First-principles data

crystal & space group & lab value & theory & result \\
\hline
sodium thallium sulfide NaTlS$_{2}$ & #166 & - & r²SCAN & density ρ 5.44 g cm⁻³; energy relative to competing phases 6 meV per atom; E$_{coh}$ 2.95 eV per atom \\
scandium manganese silicide Sc$_{2}$Mn$_{3}$Si & #194 & - & r²SCAN & magnetization M 0.47 Bohr magnetons per atom \\
Rb2NaInF6 & P-3m1 & - & PBE0 & calculated band gap E$_{g}$ 8.03 eV \\
antifluorite Rb$_{2}$Te & #225 & - & HSE06 under pressure (with r2SCAN+rVV10's cells and pressures) & dE_g/d ln V of the lowest direct gap (HSE06) -2.96 eV \\
strontium beryllium arsenide Sr$_{2}$BeAs$_{2}$ & #72 & - & GGA-PBE & density ρ 4.38 g cm⁻³; energy relative to competing phases -61 meV per atom; E$_{coh}$ 3.51 eV per atom \\
Zn$_{2}$SiS$_{4}$ & #31 & - & r2SCAN+rVV10 & energy relative to competing phases 9 meV per atom \\
barium ytterbium niobium oxide Ba$_{2}$YbNbO$_{6}$ & #225 & - & HSE & calculated lowest direct bandgap 4.51 eV \\
MnTe & F-43m & MnTe (NiAs type, P63/mmc): ordered moment 5 μB (for Mn) & r²SCAN & maximum local magnetic moment 4.36 μ_B; μ_0M_s 0.00 T; lowest energy among non-FM spin configurations, referenced to FM -100 meV per magnetic atom \\